Simulation summary

[PBEsol] SnS-type SnSiSeTe monolayer with Si and Se on top and Sn and Te on the bottom, zero-polarization structure, full cell relaxation (remark: not checked against measurements; the gap closes away from the polar form, so it's sensitive to the k-mesh): E − E_polar = 212.29 meV per 4-atom cell